First-principles data

Hf3Zr2 (Cmcm) was studied in r²SCAN, where its mean interband ε2 from 800 to 2500 nm equals 36. orthorhombic Eu5Cd2Sb5F (Cmcm, No. 63) was studied in r2SCAN+rVV10, where its mean interband ε2 from 800 to 2500 nm equals 7.0. Within r²SCAN, hexagonal Hf6ZnAs2 (P-62m, No. 189) is found to have a mean interband ε2 from 800 to 2500 nm of 26. Within r²SCAN, TaNb14Mo (P4/mmm) is found to have a mean interband ε2 from 800 to 2500 nm of 12. Within r²SCAN, tetragonal HfTa2Fe3 (P4/mmm, No. 123) is found to have a mean interband ε2 from 800 to 2500 nm of 39. tetragonal Nb5Ir4Zn (P4/mmm, No. 123) was studied in r²SCAN, where its mean interband ε2 from 800 to 2500 nm equals 31. Within r²SCAN, ZrMoP (Pnma) is found to have a mean interband ε2 from 800 to 2500 nm of 42. Within r²SCAN, Nb2GeC MAX phase is found to have a mean interband ε2 from 800 to 2500 nm of 34. monoclinic Ba2SrSn2Sb4 (C2/m, No. 12) was studied in r2SCAN+rVV10, where its mean interband ε2 from 800 to 2500 nm equals 17. Within r²SCAN, tetragonal SmOs4B4 (P42/n, No. 86) is found to have a mean interband ε2 from 800 to 2500 nm of 18. Within r²SCAN, orthorhombic Ti4Ni2P3 (Amm2, No. 38) is found to have a mean interband ε2 from 800 to 2500 nm of 41. Within r²SCAN, tetragonal Sc2MgCSb (P4/mmm, No. 123) is found to have a mean interband ε2 from 800 to 2500 nm of 9.9.